According to r²SCAN with HSE06 band edges, the point defect O_{As} in Ga8As7P (F-43m, #216) (site 4a at 0 0 0, in the growth that favours it most) (remark: further charges may be stable) has an energy of formation for net charge +1 with the electron chemical potential at the VBM of 1.63 eV and an energy of formation for net charge 0 with the electron chemical potential at the VBM of 2.45 eV.